Formula & Case & Functional & Remark & Result \\
\hline
gaseous LuMe2 & name: dimethyllutetium & B2GP-PLYP-D3(BJ)//ωB97X-D3(BJ) & not checked against measurements & vertical ionization energy 6.00 eV; adiabatic ionization energy 5.94 eV; vertical electron affinity 0.87 eV; adiabatic electron affinity 0.94 eV; anion vertical detachment energy 0.93 eV \\
gaseous IrCp(NH3) & name: ammine(cyclopentadienyl)iridium & B2GP-PLYP-D3(BJ)//ωB97X-D3(BJ) & not checked against measurements & vertical ionization energy 5.69 eV; adiabatic ionization energy 5.59 eV \\
gaseous AsCl2(OtBu) & name: (tert-butoxy)dichloroarsine & r2SCAN-D4//ωB97X-D3(BJ) & not checked against measurements & vertical ionization energy 9.69 eV; adiabatic electron affinity 1.53 eV; anion vertical detachment energy 3.23 eV \\
gaseous MoHCl4 & name: tetrachlorohydridomolybdenum & ωB97M-V//ωB97X-D3(BJ) & not checked against measurements & vertical ionization energy 9.04 eV; adiabatic ionization energy (the cation is rearranged) 8.07 eV; vertical electron affinity 2.98 eV; adiabatic electron affinity 3.69 eV; anion vertical detachment energy 4.10 eV \\
gaseous TeMe(NCO) & name: (isocyanato)(methyl)tellurium & r2SCAN-D4//ωB97X-D3(BJ) & not checked against measurements & vertical ionization energy 8.09 eV; adiabatic ionization energy 8.02 eV; vertical electron affinity 0.36 eV; adiabatic electron affinity 1.49 eV; anion vertical detachment energy 2.61 eV \\
gaseous Sn(NMe2)4 & name: tetrakis(dimethylamido)tin (TDMASn) & ωB97M-V//ωB97X-D3(BJ) & not checked against measurements & vertical ionization energy 7.66 eV; adiabatic ionization energy 7.07 eV; adiabatic electron affinity 0.26 eV; anion vertical detachment energy 1.60 eV \\
gaseous Ni(NMe2)2 & name: bis(dimethylamido)nickel & B2GP-PLYP-D3(BJ)//ωB97X-D3(BJ) & not checked against measurements; a ground state's spin is unsure & vertical ionization energy 6.29 eV; adiabatic ionization energy 6.21 eV; vertical electron affinity 1.75 eV; adiabatic electron affinity 1.88 eV \\
gaseous InMe2(OtBu) & name: (tert-butoxo)dimethylindium & PBE0-D3(BJ)//ωB97X-D3(BJ) & not checked against measurements; an electronic state is unsure & vertical ionization energy 8.61 eV \\
gaseous V(OiPr) & name: isopropoxovanadium & CCSD(T)//ωB97X-D3(BJ) & not checked against measurements & vertical ionization energy 6.55 eV; adiabatic ionization energy 6.24 eV; vertical electron affinity 0.77 eV; adiabatic electron affinity 0.87 eV; anion vertical detachment energy 0.92 eV \\
gaseous GeCl4(py) & name: tetrachloro(pyridine)germanium & ωB97M-V//ωB97X-D3(BJ) & not checked against measurements & vertical ionization energy 10.25 eV; vertical electron affinity 0.27 eV; adiabatic electron affinity (the anion is in loosely held pieces) 2.10 eV; anion vertical detachment energy (the anion is in loosely held pieces) 3.88 eV \\
gaseous PdCp & name: (cyclopentadienyl)palladium & ωB97M-V//ωB97X-D3(BJ) & not checked against measurements; a structure keeps a stray imaginary mode & vertical ionization energy 7.00 eV; adiabatic ionization energy 6.98 eV; vertical electron affinity 0.89 eV; adiabatic electron affinity (the anion is rearranged) 1.21 eV \\
gaseous InEt(hmds) & name: (bis(trimethylsilyl)amido)(ethyl)indium & PBE0-D3(BJ)//ωB97X-D3(BJ) & not checked against measurements & vertical ionization energy 6.64 eV; adiabatic ionization energy 5.56 eV; vertical electron affinity 1.13 eV; adiabatic electron affinity 1.78 eV; anion vertical detachment energy 2.13 eV \\
gaseous Pt(cod) & name: (1,5-cyclooctadiene)platinum & ωB97M-V//ωB97X-D3(BJ) & not checked against measurements & vertical ionization energy 7.45 eV; adiabatic ionization energy 5.85 eV; vertical electron affinity 0.54 eV; adiabatic electron affinity 0.60 eV; anion vertical detachment energy 0.58 eV \\
gaseous AlMe(AsH3) & name: (arsine)(methyl)aluminium & ωB97M-V//ωB97X-D3(BJ) & not checked against measurements & vertical ionization energy 7.22 eV; adiabatic ionization energy 6.85 eV \\
gaseous Mo(CO)4(PF3) & name: tetracarbonyl(trifluorophosphine)molybdenum & ωB97M-V//ωB97X-D3(BJ) & not checked against measurements & vertical ionization energy 8.35 eV; vertical electron affinity 1.73 eV; adiabatic electron affinity 2.01 eV; anion vertical detachment energy 2.31 eV \\
gaseous Si(NMe2)2(OMe) & name: bis(dimethylamido)(methoxo)silicon & PBE0-D3(BJ)//ωB97X-D3(BJ) & not checked against measurements & vertical ionization energy 6.77 eV; adiabatic ionization energy 5.39 eV; vertical electron affinity 0.17 eV; adiabatic electron affinity 0.96 eV; anion vertical detachment energy 1.83 eV \\
gaseous CaBr2 & name: calcium dibromide & PBE0-D3(BJ)//ωB97X-D3(BJ) & not checked against measurements & vertical ionization energy 9.59 eV; adiabatic ionization energy 8.99 eV; vertical electron affinity 0.99 eV; adiabatic electron affinity 1.21 eV; anion vertical detachment energy 1.44 eV \\
gaseous In(dmp) & name: (3-dimethylaminopropyl)indium & CCSD(T)//ωB97X-D3(BJ) & not checked against measurements & vertical ionization energy 6.56 eV; adiabatic ionization energy 6.36 eV \\
gaseous FeCl(CO)2 & name: dicarbonylchloroiron & B2GP-PLYP-D3(BJ)//ωB97X-D3(BJ) & not checked against measurements; a ground state's spin is unsure; spin-contaminated & vertical ionization energy 8.15 eV; adiabatic ionization energy 7.69 eV; vertical electron affinity 1.45 eV; adiabatic electron affinity 1.92 eV \\
gaseous InMe3(SMe2) & name: (dimethyl sulfide)trimethylindium & r2SCAN-D4//ωB97X-D3(BJ) & not checked against measurements & vertical ionization energy 8.03 eV; adiabatic ionization energy 7.14 eV \\
gaseous Mn(O2CH) & name: (formato)manganese & r2SCAN-D4//ωB97X-D3(BJ) & not checked against measurements & vertical ionization energy 7.66 eV; adiabatic ionization energy 7.43 eV; vertical electron affinity 0.65 eV; adiabatic electron affinity 0.65 eV; anion vertical detachment energy 1.03 eV \\
gaseous PFBr2 & name: dibromofluorophosphine & PBE0-D3(BJ)//ωB97X-D3(BJ) & - & vertical ionization energy 10.14 eV \\
gaseous MoCpBr & name: bromo(cyclopentadienyl)molybdenum & PBE0-D3(BJ)//ωB97X-D3(BJ) & not checked against measurements & vertical ionization energy 6.63 eV; adiabatic ionization energy 6.46 eV; vertical electron affinity 0.76 eV; adiabatic electron affinity 0.81 eV; anion vertical detachment energy 0.80 eV \\
gaseous SiClI & name: chloroiodosilylene & B2GP-PLYP-D3(BJ)//ωB97X-D3(BJ) & - & vertical ionization energy 9.28 eV; adiabatic ionization energy 8.98 eV \\
gaseous Ru(CO)3(tBu-dad) & name: tricarbonyl(1,4-di-tert-butyl-1,4-diazabutadiene)ruthenium & PBE0-D3(BJ)//ωB97X-D3(BJ) & not checked against measurements & vertical ionization energy 6.33 eV; adiabatic ionization energy 6.10 eV; vertical electron affinity 0.69 eV; adiabatic electron affinity 1.21 eV; anion vertical detachment energy 1.58 eV \\
gaseous SiMe(OMe) & name: methoxo(methyl)silicon & ωB97M-V//ωB97X-D3(BJ) & not checked against measurements & vertical ionization energy 8.37 eV; adiabatic ionization energy 7.93 eV \\
gaseous Pt(CO)3(PH3) & name: tricarbonyl(phosphine)platinum & PBE0-D3(BJ)//ωB97X-D3(BJ) & not checked against measurements & vertical ionization energy 8.47 eV; adiabatic ionization energy 7.72 eV; adiabatic electron affinity (the anion is in loosely held pieces) 0.90 eV; anion vertical detachment energy (the anion is in loosely held pieces) 1.58 eV \\
gaseous AlMe2Br & name: bromodimethylaluminium & ωB97M-V//ωB97X-D3(BJ) & - & vertical ionization energy 9.98 eV; adiabatic ionization energy 9.44 eV \\
gaseous Ru(PhEt)(dmbd) & name: (2,3-dimethylbutadiene)(ethylbenzene)ruthenium & r2SCAN-D4//ωB97X-D3(BJ) & not checked against measurements & vertical ionization energy 6.60 eV; adiabatic ionization energy 6.05 eV \\
gaseous AlMe2(O2CH) & name: (formato)dimethylaluminium & ωB97M-V//ωB97X-D3(BJ) & not checked against measurements & vertical ionization energy 9.95 eV; adiabatic ionization energy 9.12 eV \\
gaseous NbH3 & name: niobium trihydride & B2GP-PLYP-D3(BJ)//ωB97X-D3(BJ) & not checked against measurements; a structure keeps a stray imaginary mode & vertical ionization energy 8.30 eV; adiabatic ionization energy 8.00 eV; vertical electron affinity 1.14 eV; adiabatic electron affinity 1.27 eV \\
gaseous ZnCl2(py) & name: dichloro(pyridine)zinc & B2GP-PLYP-D3(BJ)//ωB97X-D3(BJ) & not checked against measurements & vertical ionization energy 10.40 eV; adiabatic ionization energy 9.51 eV; vertical electron affinity 0.46 eV; adiabatic electron affinity 0.96 eV; anion vertical detachment energy 1.25 eV \\